{"compound": "cubic tungsten (W)", "space_group": "Im-3m", "system": "random distribution of Rh on the W sublattice, 12.0 for every 100 atomic sites of the perfect crystal", "method": "PBEsol", "RMS atomic displacement from lattice sites [Å]": 0.07, "peak principal strain w.r.t. the perfect crystal of equal volume, any cell, error up to 2 percentage points [%]": 0.2}
{"compound": "cubic ruthenium aluminide (RuAl)", "space_group": "Pm-3m", "system": "random distribution of Ge on the Al sublattice, 12% of Al sites, equivalent to 6.1 per 100 total lattice sites", "method": "PBEsol", "RMS atomic displacement from lattice sites [Å]": 0.03, "peak principal strain w.r.t. the perfect crystal of equal volume, any cell, error up to 2 percentage points [%]": 0.1}
{"compound": "cubic rhodium (Rh)", "space_group": "Fm-3m", "system": "random distribution of F on the Rh sublattice, 2.9 for every 100 atomic sites of the perfect crystal", "method": "PBEsol", "remark": "many defects may have changed form on relaxing", "RMS atomic displacement from lattice sites [Å]": 0.11, "peak principal strain w.r.t. the perfect crystal of equal volume, any cell, error up to 2 percentage points [%]": 0.1}
{"compound": "cubic copper (Cu)", "space_group": "Fm-3m", "system": "random distribution of Hf on the Cu sublattice, 12.0 for every 100 atomic sites of the perfect crystal", "method": "PBEsol", "RMS atomic displacement from lattice sites [Å]": 0.20, "peak principal strain w.r.t. the perfect crystal of equal volume, any cell, error up to 2 percentage points [%]": 1.4}